TlSbSe₂ (R3m) by PBE with spin-orbit coupling => DFT-PBE energy separation of the spin-split bands at the VB edge 149 meV, PBE spin splitting at the conduction band minimum 189 meV, αR (CBM, PBE) 1.16 eV Å, PBE degree of single-axis spin alignment at the conduction band edge 50 %, PBE valley splitting at the VBM 0.000 meV
BiHgF₃ (R3m) by PBE with spin-orbit coupling => DFT-PBE energy separation of the spin-split bands at the VB edge 2 meV, αR (VBM, PBE) 0.05 eV Å, PBE spin splitting at the conduction band minimum 638 meV, αR (CBM, PBE) 2.34 eV Å, PBE degree of single-axis spin alignment at the conduction band edge 50 %